Computed values

With PBEsol+DMFT, we obtain for the (001) face of wolframite-type FeWO4 (7.4 Å thin film) a largest paramagnetic-state d-shell local moment at long times of 3.819 Bohr magnetons and a largest instantaneous d-shell moment m_inst of 3.846 Bohr magnetons. Calculations on VWFe2 (P4/mmm, no. 123) with PBEsol+DMFT yield a largest paramagnetic-state d-shell local moment at long times of 0.224 Bohr magnetons, a largest instantaneous d-shell moment m_inst of 1.801 Bohr magnetons and a quasiparticle mass enhancement of 1.348.